First-principles data

gas-phase reaction SiH3(NsBu2) + H2O → SiH3(OH) + HNsBu2 by r2SCAN-D4//PBE0-D3(BJ) (remark: not checked against measurements) -> reaction enthalpy at 298 K -46.6 kJ/mol
gas-phase reaction W(O)Et4 → W(O)HEt3 + C2H4 by PBE0-D3(BJ) (remark: not checked against measurements) -> reaction enthalpy at 298 K 89.4 kJ/mol, reaction entropy at 298 K and 1 bar 163 J/(mol K)
exchange reaction TiI4(g) + Al(CH3)2Cl(g) → TiClI3(g) + Al(CH3)2I(g) by PBE0-D3(BJ)//ωB97X-D3(BJ) (remark: not checked against measurements) -> reaction enthalpy at 298 K 2.6 kJ/mol
gas-phase reaction H2 → 2 H by optB88-vdW//PBE0-D3(BJ) (remark: not checked against measurements) -> reaction enthalpy at 298 K 445.0 kJ/mol
gas-phase reaction Hf(NHMe)(OMe)3 → HfH(OMe)3 + HN=CH2 by ωB97M(2)//PBE0-D3(BJ) (remark: not checked against measurements) -> reaction enthalpy at 298 K 194.2 kJ/mol
gas-phase reaction Pb(OiPr)2 → PbH(OiPr) + Me2CO by ωB97M(2)//PBE0-D3(BJ) (remark: not checked against measurements) -> reaction enthalpy at 298 K 117.9 kJ/mol
the gas-phase abstraction Rh(Me-amd)(CO)2 + OH → Rh(CH3NC(CH2)NCH3)(CO)2 + H2O, Me-amd: N,N'-dimethylacetamidinate by PW6B95-D3(BJ)//ωB97X-D3(BJ) (remark: the same calculation in ωB97M-V missed its lab check on transition metals' reaction enthalpies) -> reaction enthalpy at 298 K -90.0 kJ/mol
gas-phase reaction CHICO → CHCO + I by RPBE//PBE0-D3(BJ) -> reaction enthalpy at 298 K 200.5 kJ/mol
gas-phase reaction Al(iPr-amd)(C2H5)2 → Al(CH3CH(CH3)NC(CH2)NCH(CH3)CH3)(C2H5) + C2H6, iPr-amd: N,N'-diisopropylacetamidinate by r2SCAN-D4//PBE0-D3(BJ) (remark: not checked against measurements) -> reaction enthalpy at 298 K 137.7 kJ/mol
gas-phase reaction Ti(iPr)(OMe)3 → TiH(OMe)3 + propene by r2SCAN-D4//PBE0-D3(BJ) (remark: not checked against measurements) -> reaction enthalpy at 298 K 119.4 kJ/mol
the gas-phase reaction CH3CH(CH3)NHCCH → CH3CHCH3 + CHCNH by optB88-vdW//PBE0-D3(BJ) (remark: not checked against measurements) -> reaction enthalpy at 298 K 253.0 kJ/mol
the gas-phase reaction Al(CH3CH(CH3)O)(CH3)2 + Si(OH)2(OSiH3)2 → Al(OSi(OH)(OSiH3)2)(CH3CH(CH3)O)(CH3) + CH4, second reactant: a molecular model of a geminal silanol; surface modeled: silica by r2SCAN-D4//ωB97X-D3(BJ) (remark: not checked against measurements; the new group bends back onto the metal, which a surface may not allow) -> reaction enthalpy at 298 K -182.8 kJ/mol
gas-phase silylation reaction TiCl4 + SiH4 → Ti(SiH3)Cl3 + HCl by PBE0-D3(BJ)//ωB97X-D3(BJ) (remark: not checked against measurements) -> reaction enthalpy at 298 K 150.9 kJ/mol
the gas-phase reaction Ir(Me-amd)3 + H2O → Ir(OH)(Me-amd)2 + HMe-amd, Me-amd: N,N'-dimethylacetamidinato by r2SCAN-D4//PBE0-D3(BJ) (remark: not checked against measurements) -> reaction enthalpy at 298 K 97.6 kJ/mol
the gas-phase reaction HCOOH → HCO + OH by r2SCAN+rVV10//PBE0-D3(BJ) (remark: not checked against measurements) -> reaction enthalpy at 298 K 448.8 kJ/mol
gas-phase reaction SiH3N(C(CH3)(NCH3))(CH3) → HMe-amd + SiH2, HMe-amd: N,N'-dimethylacetamidine by PBE0-D3(BJ) (remark: not checked against measurements) -> reaction enthalpy at 298 K 282.4 kJ/mol, reaction entropy at 298 K and 1 bar 158 J/(mol K)